DFT results

formula  space group  system  theory  remark  E$_{vac}$ − E$_{VBM}$ [eV]  experimental value
Ga$_{8}$Te$_{3}$SeS$_{4}$  -  2D form  HSE06  doubtful  6.12  -
trigonal copper(I) iodide  P3m1, trigonal  2D form, 1 layer thick  PBEsol+D3(BJ)  -  4.68  CuI (F-43m): ionisation energy 5.2 eV
B1 calcium selenide(110) surface  -  6.2 Å thick layer  MS2  -  4.10  -
trigonal MoSeTe  P$\bar{3}$m1, trigonal  2D form, N = 2 layers  PBE+SOC  -  5.37  -
monoclinic In$_{2}$AlGaP$_{4}$(010) surface  Cm, monoclinic  6.1 Å thick layer  r²SCAN  -  5.63  -
trigonal B$_{2}$AsSb(11$\bar{2}$0) surface  P3m1, trigonal  7.1 Å thick layer  HSEsol  -  5.43  -
rock-salt lanthanum arsenide(001) surface  Fm$\bar{3}$m, cubic  9.3 Å thick layer  PBE+SOC  -  3.72  -
tetragonal InGaN$_{2}$(110) surface  I$\bar{4}$2d, tetragonal  5.1 Å thick layer  PBEsol  -  5.13  -
ZnCdO2  -  (110) film, about 9 Å thick ({100} on the underlying cubic axes), with Ca for the outermost Cd  HSE03  -  4.53  -
cubic aluminum antimonide(110) surface  F$\bar{4}$3m, cubic  8.7 Å thick layer  PBE  -  4.85  ionisation energy 5.22 eV (single crystal, (110) face, 2e+17 carriers per cm³, 300 K, p-type, photoemission threshold)
In3P2Sb  I-4m2  (100) surface, 6.6 Å film  PBE  -  4.69  -
t-barium tetrafluorostannate  -  2D form, 1 layer thick  PBEsol+D3(BJ)  -  5.47  -